aqueous [Ti(C6H6O7)(OH)(H2O)2], octahedral, doublet, ligand bound by 1 alcohol OH and 2 carboxyl O, protonated at carboxyl O and coordinated alcohol O; ligand, in any protonation state: citrate | B3LYP-D4/C-PCM with 12 explicit outer waters | average Ti–O(carboxyl) bond length: 2.067 Å | mean bond length from Ti to the ligand's alcohol OH: 2.255 Å | mean Ti–O(hydroxo) distance: 1.864 Å | average Ti–Ow bond distance: 2.085 Å | number of H-bonds donated to outer-shell waters: 5 | number of HOH···solute hydrogen bonds from the outer waters: 7